First-principles data

Within ωB97X-D3(BJ), the reactant complex for gas-phase oxidative addition of NH3 to CuCl to give CuH(NH2)Cl (calculated as a singlet) is found to have an entropy minus the summed entropies of the isolated reactants, all at 1 bar and 298 K of -136.4 J/(mol K) and a net Hirshfeld charge on the first reactant moiety of -0.22 e. the reactant complex of the gas-phase reaction MoOF4 + Si(OH)(OSiH3)3 → Mo(OSi(OSiH3)3)(OH)F4 (singlet; second reactant: a molecular model of a lone silanol; surface modeled: silica) was studied in ωB97X-D3(BJ), where its entropy minus the summed entropies of the isolated reactants, all at 1 bar and 298 K equals -194.9 J/(mol K) and its net Hirshfeld charge on the first reactant moiety equals -0.10 e. the product complex of the gas-phase ligand exchange Pt(CH3)3Cp + AlH3 → PtH(CH3)2Cp + AlH2(CH3) (calculated as a singlet) was studied in ωB97X-D3(BJ), where its entropy minus the summed entropies of the isolated reactants, all at 1 bar and 298 K equals -158.9 J/(mol K), its d(Pt–Al) of the additional bond between the reactants equals 2.83 angstrom, its Mayer bond order of the additional Pt–Al bond between the two reactants equals 0.24 and its net Hirshfeld charge on the first reactant moiety equals 0.13 e. Within ωB97X-D3(BJ), the product complex of the gas-phase reaction Si(CH3)2(N(CH3)2)2 + Si(NH2)4 → Si(CH3)2(NH2)(N(CH3)2) + Si(NH2)3(N(CH3)2) (singlet; second reactant: a molecular model of an amino group; surface modeled: silicon nitride) is found to have an entropy minus the summed entropies of the isolated reactants, all at 1 bar and 298 K of -165.5 J/(mol K) and a net Hirshfeld charge on the first reactant moiety of 0.03 e. Within ωB97X-D3(BJ), the reactant complex of the gas-phase ligand exchange Si(CH3)3(N(CH3)2) + Zn(C2H5)2 → Si(CH2CH3)(CH3)2(N(CH3)2) + Zn(C2H5)(CH3) (calculated as a singlet) is found to have an entropy minus the summed entropies of the isolated reactants, all at 1 bar and 298 K of -193.3 J/(mol K), a d(N–Zn) of the additional bond between the reactants of 2.29 angstrom, a Mayer bond order of the additional N–Zn bond between the two reactants of 0.19 and a net Hirshfeld charge on the first reactant moiety of 0.17 e. Within ωB97X-D3(BJ), an intermediate in the insertion reaction MoO2Br2 + SiH2 → MoO2(SiH2Br)Br in the gas phase (on the singlet surface, new bonds made with the old ones still present) is found to have an entropy minus the summed entropies of the isolated reactants, all at 1 bar and 298 K of -154.5 J/(mol K) and a net Hirshfeld charge on the first reactant moiety of -0.14 e. a gas-phase ligand-exchange intermediate (reactants HfI4 + AlH(CH3)2, products HfHI3 + Al(CH3)2I) (on the singlet surface, new bonds made with the old ones still present) was studied in ωB97X-D3(BJ), where its entropy minus the summed entropies of the isolated reactants, all at 1 bar and 298 K equals -161.3 J/(mol K), its d(Hf–Al) of the additional bond between the reactants equals 3.22 angstrom, its Mayer bond order of the additional Hf–Al bond between the two reactants equals 0.18 and its net Hirshfeld charge on the first reactant moiety equals 0.07 e. the W(C2H5)F5···Al(C2H5)2F product complex formed by gas-phase ligand exchange between WF6 and Al(C2H5)3 (calculated as a singlet) was studied in ωB97X-D3(BJ), where its entropy minus the summed entropies of the isolated reactants, all at 1 bar and 298 K equals -187.0 J/(mol K), its d(F–Al) of the additional bond between the reactants equals 1.82 angstrom, its Mayer bond order of the additional F–Al bond between the two reactants equals 0.56 and its net Hirshfeld charge on the first reactant moiety equals -0.12 e. the reactant complex of the gas-phase insertion SiCl(CH3)3 + SiH2 → CH3SiH2SiCl(CH3)CH3 (singlet) was studied in ωB97X-D3(BJ), where its entropy minus the summed entropies of the isolated reactants, all at 1 bar and 298 K equals -125.0 J/(mol K), its d(Cl–Si) of the additional bond between the reactants equals 2.47 angstrom, its Mayer bond order of the additional Cl–Si bond between the two reactants equals 0.44 and its net Hirshfeld charge on the first reactant moiety equals 0.24 e. the product complex of the gas-phase protolysis CoCp(CO)2 + HCl → CoCl(CO)2 + CpH (singlet) was studied in ωB97X-D3(BJ), where its entropy minus the summed entropies of the isolated reactants, all at 1 bar and 298 K equals -155.8 J/(mol K) and its net Hirshfeld charge on the first reactant moiety equals 0.29 e. the exit-channel complex of the gas-phase Al(CH3)3 + SiCl(OSiH3)3 → Al(CH3)2Cl + Si(CH3)(OSiH3)3 reaction (singlet; second reactant: a molecular model of a chloride; surface modeled: silica) was studied in ωB97X-D3(BJ), where its entropy minus the summed entropies of the isolated reactants, all at 1 bar and 298 K equals -219.8 J/(mol K), its d(Al–O) of the additional bond between the reactants equals 1.97 angstrom, its Mayer bond order of the additional Al–O bond between the two reactants equals 0.46 and its net Hirshfeld charge on the first reactant moiety equals 0.00 e. Within ωB97X-D3(BJ), the reactant-complex minimum on the gas-phase potential energy surface for MoOCl4 + Si(OCH3)(OSiH3)3 → MoO(CH3O)Cl3 + SiCl(OSiH3)3 (singlet; second reactant: a molecular model of a methoxy group; surface modeled: silica) is found to have an entropy minus the summed entropies of the isolated reactants, all at 1 bar and 298 K of -214.6 J/(mol K) and a net Hirshfeld charge on the first reactant moiety of 0.05 e.